Simulation summary

WC gives ordered HfSn0.5Ge0.5O4 [Pmmm] (remark: doubtful: it includes the strain energy of another functional's geometry) an E_f of -2.57 eV atom⁻¹.
revTPSS predicts that Cd2Hg3Te5 [I-4m2] has an E_f of -0.20 eV atom⁻¹.
DFT-r2SCAN gives LuYLi2S4 [I-4m2] an E_f of -2.12 eV atom⁻¹.
DFT-HSE06 gives HfTi2Ga4 [Immm] an E_f of -0.45 eV atom⁻¹.
rev-vdW-DF2 gives Ge2Ga2S5 [P-3m1] an E_f of -0.51 eV atom⁻¹.
PET-OMAD-S (machine-learned potential) gives Ga3ZnIr4Ca2 [P-4m2] an E_f of -0.47 eV atom⁻¹.
PET-OMat-S (machine-learned potential) predicts that PtUGe [P-62m] has an E_f of -0.54 eV atom⁻¹.
DFT (LDA) predicts that HgCuLiSiS4 [I-4] has an E_f of -0.75 eV atom⁻¹.
HSE06+D3(BJ) gives C18H12N2S2 [C2] (remark: doubtful: it includes the strain energy of another functional's geometry) an E_f of 0.05 eV atom⁻¹.
PET-OMAD-S (machine-learned potential) predicts that WCaAs3 [C2/m] has an E_f of -0.10 eV atom⁻¹.
DFT-r2SCAN gives NbTiHf4N6 [P3m1] an E_f of -1.85 eV atom⁻¹.
TM gives SrIrIn [Pnma] (remark: doubtful: it includes the strain energy of another functional's geometry) an E_f of -0.28 eV atom⁻¹.
vdW-DF-cx gives Zr2Ag2Ga3Sn [Fmmm] (remark: doubtful: it includes the strain energy of another functional's geometry) an E_f of -0.41 eV atom⁻¹.
SCAN gives Ge3SnS3Te [Amm2] (remark: doubtful: it includes the strain energy of another functional's geometry) an E_f of -0.16 eV atom⁻¹.
vdW-DF-cx predicts that Ta4P5 [I4/m] (remark: doubtful: it includes the strain energy of another functional's geometry) has an E_f of -0.57 eV atom⁻¹.
DFT-r2SCAN gives B5AlN4P2 [R3] an E_f of -0.67 eV atom⁻¹.